When FeRu5Sn6 intermetallic in C2/m, No. 12 is calculated with PBEsol, the ΔEf is 0.0 eV per atom.